Calculations on Ag2HgSiTe4 (space group Pmn21, #31) with r²SCAN+rVV10 yield a net magnetization of 0.00 μB per atom. Calculations on AlNaTe2 (space group I4/mcm, #140) with DFT (r2SCAN) yield a net magnetization of 0.00 μB per atom. With hybrid DFT (HSE06), we obtain for INZn2 (space group Pnma, #62) a net magnetization of 0.00 μB per atom. Calculations on Cr4P2Y (space group P42/mnm, #136) with DFT (r2SCAN) yield a net magnetization of 0.00 μB per atom. Calculations on sodium trisulfide (space group Cmcm, #63) with r²SCAN+rVV10 yield a net magnetization of 0.00 μB per atom. With r²SCAN+U, we obtain for CoCrO4Zn (space group P-4m2, #115) a net magnetization of 0.00 μB per atom. With DFT (r2SCAN), we obtain for AsGaRu4V2 (space group P4/mmm, #123) a net magnetization of 0.25 μB per atom. Calculations on Br6Ir4Se3 (space group P1, #1) with r²SCAN+D4 yield a net magnetization of 0.00 μB per atom.